DFT results

gamma-H2CdO2, Ga_Cd defect, site fraction 1/6 by MACE-MPA-0 (machine-learned potential) -> substitution energy -0.7 eV
FeCu2Al4 (I4/mmm) by r²SCAN+rVV10 -> density of states within about 0.4 eV of the Fermi level 0.454 states/eV per atom
monoclinic ZrTa7Al4C4 (Cm) by DFT-r2SCAN -> density of states within about 0.4 eV of the Fermi level 0.301 states/eV per atom, energy of mixing from Ta2AlC and Zr2AlC in the P63/mmc structure -5.251 meV/atom
MgGa5 (C2/m), (110) surface, 14.7 Å film by DFT-HSE06 -> calculated band gap 0.0 eV
cubic Mg2ScPd (F-43m) by r²SCAN+rVV10 (remark: doubtful: it includes the strain energy of another functional's geometry) -> formation energy -0.4 eV per atom
monoclinic Sn3GeSi (Cm), Ge_Sn^{0} defect (site 5 of 6), cell size N_atoms = 30 by DFT-r2SCAN -> mean outward shift of the defect site's first shell of neighbours -0.134 Å, largest shift of a host atom 0.157 Å
Ta2WCu (P4/mmm) by DFT-PBEsol (remark: without LO-TO splitting) -> highest zone-center phonon 196 cm⁻¹
tetragonal Ti2Ru (P4/mmm), V_Ru^{0} defect, cell size N_atoms = 24 by AM05 -> density of states within about 0.4 eV of the Fermi level 0.979 states/eV per atom
tetragonal Rh4CuZnGa2 (P4/mmm), Zn_Rh^{0} defect, cell size N_atoms = 32 by DFT-HSE06 -> density of states within about 0.4 eV of the Fermi level 0.297 states/eV per atom
Ta2WMoC4 (P3m1), (11-20) surface, 4.4 Å film by DFT-r2SCAN -> mean distance to the nearest neighbour 2.084 Å, distance between the film's outermost nuclei 2.833 Å, shortest distance between two atoms 2.023 Å
rhombohedral Nb6C3N (R3), V_Nb^{0} defect (site 1 of 2), 40 atoms per supercell, pure elements as reference by r²SCAN+D3(BJ) -> formation energy 4.6 eV
BaNiSi2 (P21/m) by DFT-HSE06 -> calculated band gap 0.0 eV